First-principles data

DFT-PBEsol run on AlC2Ti3 (P63/mmc, no. 194), +0.75% biaxial strain in the (0001) plane finished: density of states within about 0.4 eV of the Fermi energy = 0.324 states/eV per atom, energy relative to the unstrained structure = 1.749 meV atom⁻¹, mean in-plane stress (negative in compression) = 3.039 GPa
DFT-PBEsol run on Hf2N3Ti (C2/m, no. 12), -2% uniaxial strain along [001] finished: density of states within about 0.4 eV of the Fermi energy = 0.334 states/eV per atom, energy relative to the unstrained structure = 5.600 meV atom⁻¹, longitudinal stress in uniaxial tension (+) or compression (−) = -8.401 GPa
DFT (r2SCAN) run on AlC2Ta3 MAX phase, +2.4% biaxial strain in the (10-10) plane finished: density of states within about 0.4 eV of the Fermi energy = 0.186 states/eV per atom, energy relative to the unstrained structure = 22.39 meV atom⁻¹, mean in-plane stress (negative in compression) = 10.96 GPa
DFT (r2SCAN) run on Hf4S3SeTe4 (P3m1) finished: density of states within about 0.4 eV of the Fermi energy = 0.150 states/eV per atom